{"formula": "a free-standing (100) film of 8 cation layers cut from tetragonal (P42/nmc) ZrO2", "case": "indexed on a 3.6 × 3.6 × 5.2 Å cell, 1×2 cell, bare", "xc": "PBEsol on r²SCAN+rVV10 geometries", "remark": "not checked against measurements", "bulk energy of the parent phase with respect to monoclinic P21/c bulk [meV per cation]": 78.7}
{"formula": "a free-standing (001) film of 6 cation layers cut from tetragonal (P42/nmc) HfO2", "case": "indexed on a 3.6 × 3.6 × 5.2 Å cell, with 1 × (O replaced by 2 F) on each face per 25 Å² cell", "xc": "r²SCAN+rVV10", "remark": "not checked against measurements", "bulk energy of the parent phase with respect to monoclinic P21/c bulk [meV per cation]": 127.8}
{"formula": "a free-standing (110) film of 6 cation layers cut from tetragonal (P42/nmc) Hf0.5Zr0.5O2", "case": "indexed on a 3.6 × 3.6 × 5.2 Å cell, Hf and Zr in alternate planes, with 1 × (3 O replaced by 2 N) on each face per 26 Å² cell", "xc": "HSE06 on r²SCAN+rVV10 geometries", "remark": "not checked against measurements", "bulk energy of the parent phase with respect to monoclinic P21/c bulk [meV per cation]": 124.8}